amorphous Ga-Zn-O with Ga:Zn = 5:1, O atom (neighbours Ga at 1.84 Å (which has 4 O), Ga at 1.94 Å (3 O), Ga at 1.98 Å (3 O); 2.49 Å from the defect) at an O vacancy with one H 2.0 Å away (charge -1; as H on metal; the missing O was bonded to 3 Ga; the metals nearest to the vacant site are Ga at 1.2 Å, Ga at 1.5 Å, Ga at 2.9 Å, Ga at 3.3 Å and Ga at 3.5 Å) by LAK ΔSCF on r²SCAN geometries (remark: not checked against measurements; a learned potential made the glass; metals trap two of the electrons; includes a lasting rearrangement of the glass; without the cell's charged background, about 0.2 eV higher per unit of positive charge) => O 1s chemical shift in binding energy, referenced to the average of all O sites in the defect-free film 0.11 eV
amorphous In-Ga-O with In:Ga = 1:1, In atom (bonded to 5 O at 2.07 to 2.18 Å), undefected host, quenched structure no. 7 by r²SCAN with semicore states (remark: such values missed their lab check, which had only other elements; a learned potential made the glass) => indium-115 quadrupolar coupling C_Q 241 MHz
AlN, pair made of Hf incorporated on the Al sublattice and a H interstitial (Hf_Al–H_i), energetically preferred configuration in each charge state by r²SCAN (remark: not checked against measurements) => lowest of the three principal elastic dipole components, charge -1, Fermi level pinned to the VBM (positive = lattice dilation) 13.4 eV, second-largest principal value of the elastic dipole tensor P_ij at q = -1 with the Fermi level at the valence band edge (positive sign for expansion) 18.7 eV, highest elastic dipole principal value for the defect with charge -1, Fermi level at the top of the valence band (expansion positive) 20.3 eV
A-La2O3, C incorporated on the O sublattice (C_O), overall spin moment 0 μB when the defect charge is +4, 1 μB when it is +3, metastable arrangement when it is +4 by HISS (remark: one charge is never the lowest (negative U)) => ΔQ (+4/+3) 3.31 amu^½ Å, largest atomic displacement between the +4 and +3 charge states 0.16 Å
amorphous In-Ga-O with In:Ga = 2:1, Ga atom (bonded to 4 O; 3.47 Å from the defect) at an O vacancy (charge +2; the missing O was bonded to 4 In; nearest metals In at 1.8 Å, In at 2.3 Å, In at 2.5 Å, In at 2.8 Å and Ga at 3.5 Å) by r²SCAN (remark: such values missed their lab check; a learned potential made the glass; includes a lasting rearrangement of the glass) => nuclear quadrupole coupling constant C_Q of ⁷¹Ga -10.2 MHz, η_Q 0.83
reaction step from RhCl(CO)2* and BH2* to Rh(CO)2* and BH2Cl* on the Rh(111) facet by harmonic transition-state theory on rev-vdW-DF2 (remark: this method missed its lab check on barriers; a ligand is bound by another atom than usual) => log10(k_rev/s⁻¹) at 300 °C, per site at unit coverages 8.5
C adatom on Re(0001) by transition-state theory on r²SCAN+rVV10 (remark: this method missed its lab check on barriers) => surface-diffusion hop rate per path, lowest-barrier direction, 25 °C 81000 s⁻¹, surface-diffusion hop rate per path, lowest-barrier direction, 100 °C 3.4e+06 s⁻¹, surface-diffusion hop rate per path, lowest-barrier direction, 250 °C 2.4e+08 s⁻¹, surface-diffusion hop rate per path, lowest-barrier direction, 400 °C 2.6e+09 s⁻¹
TiN(111) with a complete NH monolayer at the would-be N positions, F atom (bonded to Hf; accepting an H bond from N; one of 4 alike) of intact adsorbed HfF4, coverage 1.08 × 10¹⁴ cm⁻² by r²SCAN+rVV10 (remark: an idealized termination) => d(F–Hf) 1.98 Å, r(H···A) as hydrogen-bond acceptor from N–H 1.86 Å, height above the topmost non-hydrogen atom of the adsorbate-free surface 2.5 Å
Ru(chd)(CO)3* → Ru(CO)3* + chd* on Ru(10-15), chd: 1,3-cyclohexadiene by RPBE//rev-vdW-DF2 (remark: this method puts whole depositions too far uphill) => surface reaction energy ΔE, each adsorbate in its own cell -1.35 eV
GaAs (110) surface, otherwise clean, reaction Cl* + H* → HCl(g) (recombinative desorption) at two bonded surface atoms (Ga-Cl and As-H), periodic surface cell, 1.35 nm² by r²SCAN+rVV10 (remark: this method missed its lab check on barriers) => ΔE‡ 1.36 eV, E_a,rev (from adsorbed products) 0.37 eV
MoSi2(110) surface step CH3CH2CH2CH2(a) → CH3CH2CH2CH(a) + H(a) (tetragonal phase, Mo/Si-terminated) by optB88-vdW//rev-vdW-DF2 (remark: not checked against measurements) => surface reaction energy ΔE, each adsorbate in its own cell 0.09 eV
hydroxylated m-HfO2(001) at a bridging OH coverage of 7.6 nm⁻², surface O atom (bonded to Hf, and to Hf of the adsorbate; 0.7 Å above the adsorbate-free surface's top heavy atom) beside the adsorbed product of the step O-H* + (O)2Hf(NMe2)2* → (O)3Hf(NMe2)* + HNMe2 (earlier: Hf(NMe2)4 binds at O-H and loses NMe2 as HNMe2, then the grafted group loses NMe2 as HNMe2 to another O-H), coverage 0.95 × 10¹⁴ cm⁻² by r²SCAN+rVV10 (remark: the product may have lower forms) => d(O–Hf) 2.01 Å, distance from surface O to the bonded Hf atom of the adsorbate 1.94 Å
diamond(111), with one H on each top C atom, after replacing 4.6 H per nm² by Cl, removal of one surface atom as CCl(g), 0.88 nm^2 surface supercell by r²SCAN+rVV10 (remark: not checked against measurements; an upper bound) => energy cost of removal at the easiest site found, with any ligands abstracted from the surface 9.93 eV
2H-WS2 [P6_3/mmc, hexagonal], pair made of Nb incorporated on the W sublattice and a W vacancy (Nb_W–V_W), 2H polytype, at the measured lattice, charge -1, atom: Nb with 6 S at 2.40 to 2.47 Å and 1 W at 3.04 Å, part of the defect by PBEsol ΔSCF on r²SCAN geometries (remark: such values missed their lab check, which had only other elements; less sure, as charge may have moved towards the hole) => Nb 3d binding energy minus that of niobium substituting for tungsten in charge state -1 0.33 eV
α-cristobalite SiO2(101) with 4.9 single silanols per nm², N atom (in C6H20N4Ta; bonded to 2 C and Ta; one of 2 alike) of the adsorbed product of the step O-Ta(NMe2)4* + NH3 → O-Ta(NH2)(NMe2)3* + HNMe2 (earlier: Ta(NMe2)5 binds at O-H and loses NMe2 as HNMe2), coverage 0.61 per nm² by HSE06 ΔSCF on r²SCAN+rVV10 geometries (remark: its lab check passed, but had no case like this; the product may have lower forms) => binding energy E_b of the nitrogen 1s level with respect to the vacuum level of the surface without adsorbates (calibrated to one measured line) 403.73 eV
Mg-substituted polar orthorhombic Hf0.5Zr0.5O2 with Mg on 6.25% of cation sites and 3.12% of the O sites vacant to compensate it, (111) film under -2% biaxial strain, one quasirandom Hf15Zr15Mg2O62 supercell, lowest of the unconstrained polarization-reversal paths found, 32 f.u. reversed by r²SCAN (remark: not checked against measurements) => barrier height for polarization switching 17.6 meV per formula unit
Si, pair made of Ge at a substitutional site and a C interstitial (Ge_Si–C_i), spin magnetic moments of 1 and 0 μB in charge states +1 and 0, respectively by HISS (remark: such barriers missed their lab check, and real ones can be far lower) => classical barrier for electron capture at charge state +1 (configuration-coordinate diagram) 1.08 eV, Marcus barrier height for electron trapping at the defect with charge +1 1.08 eV, classical hole trapping barrier from configuration-coordinate potential energy curves, defect charge 0 before capture 0.33 eV, activation barrier for capture of a hole at charge 0, Marcus model 0.25 eV
GaN, pair made of Al incorporated on the Ga sublattice and Mg incorporated on the Ga sublattice (Al_Ga–Mg_Ga), charge 0, spin 1/2, about C1 symmetry, nucleus: Ga with 4 N at 1.91 to 1.96 Å, 1.91 Å from the atom with the most spin, the lower in isotropic coupling's size of 2 such by HSE (remark: may not be the lowest state of this charge; not fully relaxed; the cell is far too small for this state) => ⁶⁹Ga nuclear quadrupole coupling eQV_zz/h -12.3 MHz, quadrupolar asymmetry parameter η_Q 0.26, N↑ − N↓ in the atom's Voronoi cell -0.002 electrons, PAW-sphere s spin population of the atom -0.002 electrons, spin-up minus spin-down p occupation in the atom's PAW sphere -0.001 electrons, N_d↑ − N_d↓ in the atom's PAW sphere 0.003 electrons
the reaction 1/2 [ScCl3]2(g) + 5/6 Si3H8(g) → ScSi(s) + 3/2 SiCl2(g) + 10/3 H2(g) by RPBE//rev-vdW-DF2 (remark: this method missed its lab check, putting depositions too far uphill) => electronic energy of reaction 3.27 eV, reaction free energy at 200 °C with each gas at 1 bar 1.21 eV, reaction free energy at 300 °C with each gas at 1 bar 0.83 eV, reaction free energy at 400 °C with each gas at 1 bar 0.45 eV
an O vacancy near the interface of amorphous ZrO2 on amorphous SiO2, 1.4 Å into the amorphous SiO2 from interface 2, at a site bonded to 2 Si + 1 Zr by TASK (remark: one site in one model; not converged with the cell's size; the same calculation in HSE06 missed its lab check) => Hubbard U of the defect level, U_eff, with q = 0 as the middle charge state 1.79 eV
interstitial H near the interface of Al2O3 on Al0.25Ga0.75N(0001), 2.4 Å into the Al0.25Ga0.75N from interface 2, the N face, (000-1), of Al0.25Ga0.75N against Al2O3, bonded to 1 N at charge +1, bonded to 2 Al + 1 Ga at charge -1 by TASK (remark: one site in one model; shallow levels aren't counted) => charge state with minimum formation energy at the Al0.25Ga0.75N VBM 1 e, lowest-energy charge state with the Fermi level at the Al0.25Ga0.75N CBM -1 e
4H-SiC, Ru incorporated on the Si sublattice (Ru_Si), 4H, hex. Si site, net charge +1, 1 unpaired spin, 1E+20 defects/cc, excl. free-carrier scattering, orientation avg. by r²SCAN + T-matrix and Boltzmann transport (remark: this method missed its lab check on dopants that give free carriers; leaves out scattering by the defect's spin or reorientation; rough, as its electronic state depends on the k-points; sensitive to a small gap between the defect's levels) => lattice thermal conductivity κ_L at 300 K in the mass-only approximation for defect scattering 184 W/m-K
O vacancy in amorphous In–Ti–O with a cation ratio In:Ti of 5:1, over 19 sampled electron-trap-capable sites, E_C − E_F = 0 eV by DD-PBE0 (remark: a learned potential made the glass; not checked against measurements; single trapped electrons weren't searched, and may be lower in hybrids) => fraction of sites for which q = +2 is the stable charge state 68 %, fraction of sites for which q = 0 is the stable charge state 32 %
bare Al(111), Cl atom (bonded to Ta; Cl-Ta 2.37 Å) of intact adsorbed TaCl5, coverage 0.91 per nm² by RPBE ΔSCF on r²SCAN+rVV10 geometries (remark: its lab check passed, but had no case like this; a charge-transfer final state, so the main line may lie higher) => Cl 2p3/2 core-level binding energy relative to E_F (calibrated against one experimental peak) 197.50 eV
gas-phase dissociation MgCp(OtBu) → MgCp + OtBu by B2GP-PLYP-D3(BJ)//ωB97X-D3(BJ) (remark: not checked against measurements) => BDE at 0 K 4.22 eV
Hf hopping along the Cu/TiN coincidence interface (Cu(111) ∥ TiN(111), Ti-terminated), near-coincidence 4:3 cell, rotated through 30°, TiN layer under -2.4% and -2.4% in-plane strain by GGA-PBEsol (remark: the same calculation in r2SCAN missed its lab check; an idealized interface) => migration energy of the Hf–vacancy pair on Cu sites along [-101] 0.81 eV, migration energy of the Hf–vacancy pair on Cu sites along [1-21] 0.81 eV
a-InGaZnO (In:Ga:Zn = 1:1:2), O atom (of a hydroxyl; neighbours Ga at 1.90 Å (which has 4 O), In at 2.22 Å (6 O), In at 2.47 Å (6 O); H at 1.038 Å; 1.04 Å from the defect) at interstitial H (charge -1; as a hydroxyl; nearest metals Ga at 2.3 Å, Ga at 2.4 Å, In at 2.8 Å, In at 2.8 Å and Zn at 2.9 Å) by r²SCAN (remark: not checked against measurements; a learned potential made the glass; it may ionize in a larger cell; metals trap two of the electrons, and in HSE06 such forms are almost never as stable as charge +1; includes a lasting rearrangement of the glass; without the cell's charged background, about 0.2 eV higher per unit of positive charge; with the core hole its sign may differ) => ΔE_B(O 1s, initial state) with respect to the pristine-film O average 0.92 eV, initial-state O 1s core-level binding energy shift relative to the same atom in the defect-free structure 0.66 eV
bare Mo(110) slab, one impact of a neutral 75 eV Ar atom, at normal incidence, aiming point 0.1 Å from the highest Mo atom, line of incidence 0.10 Å from surface Mo and 1.47 Å from Mo at a depth of 2.1 Å, substrate at 0 K, depths relative to the highest substrate atom, positive into the substrate by r²SCAN molecular dynamics (remark: one trajectory, not a mean) => E_kin of the slab at 0.7 fs 0.00 eV, E_kin of the slab at 4.1 fs 0.00 eV, E_kin of the slab at 7.5 fs 0.00 eV, E_kin of the slab at 10.9 fs 0.00 eV, E_kin of the slab at 14.5 fs 0.25 eV, E_kin of the slab at 17.8 fs 11.95 eV
interstitial H in amorphous In-Hf oxide (In:Hf = 5:1), charge -1, as a hydroxyl whose O is bonded to In at 2.18 Å, In at 2.26 Å, In at 2.35 Å, with the next O 1.6 Å from H by r²SCAN (remark: a learned potential made the glass; this method's wavenumbers just missed their lab check) => ω(O-H), harmonic stretch 2793 cm-1, R_O-H 1.013 Å, Bader charge on H 0.62 e
monoclinic HfO2(001) slab confined between the (001) faces of two Ti3AlC electrodes, O atom (bonded to 1 Si at 1.67 Å and 2 Hf at 2.13 to 2.24 Å; bonded to the added Si; 4.4 Å into the monoclinic HfO2(001) from the electrode's outer plane) at Si on Hf's site (2.9 Å into the monoclinic HfO2(001) from the electrode's outer plane) in a stack by PBEsol ΔSCF on r²SCAN geometries (remark: atoms' shifts narrowly missed their lab check; one small model of the interface; the stack's own moments are left out; the oxide's binding energies are probably too high) => O 1s BE (vs. E_F, calibrated to one measured line) 532.58 eV
otherwise clean Ge(001)-2×1, reaction NH2* → NH* + H* (decomposition of an adsorbed fragment; the group's H moves to a surface Ge atom that is three or more bonds from its site, and its N atom bonds to a surface Ge atom that is bonded to its site) at the two atoms of one dimer (Ge-NH2 and Ge-H), 2.56 nm² cell by transition-state theory on HSE06-D3(BJ)//r²SCAN+rVV10 (remark: r2SCAN+rVV10 missed its lab check on barriers) => base-10 logarithm of the barrier-crossing rate constant in s⁻¹ at 300 °C -5.5, base-10 logarithm of the barrier-crossing rate constant in s⁻¹ at 400 °C -2.9, base-10 logarithm of the barrier-crossing rate constant in s⁻¹ at 500 °C -1.0
the aqueous cleavage of the Ti-O bond of Ti(OH)3-OTi(OH)3 (a cluster model of TiO2) by H3PO4, 4 further explicit waters, etchant at 1 mol/L, a path on which the metal first binds the new group by ωB97M-V/C-PCM//B3LYP-D4 (remark: this method missed its lab check; includes the metal's uptake of water; the metal may hold too few waters; forms with a further bridge, which can be much lower, were left out) => Gibbs free energy of the reactant complex relative to the separated reactants at 25 °C -39.1 kJ mol⁻¹, Gibbs free energy of the first transition state (Ti-O bond formation) relative to the separated reactants at 25 °C -29.1 kJ mol⁻¹, ΔG(separated reactants → intermediate) at 25 °C, with the bond still intact and a new ligand other than water on the metal -42.0 kJ mol⁻¹, Gibbs free energy of TS2 (Ti–O bond cleavage) relative to the separated reactants at 25 °C 5.9 kJ mol⁻¹, G(product complex) − G(separated reactants) at 25 °C -10.6 kJ mol⁻¹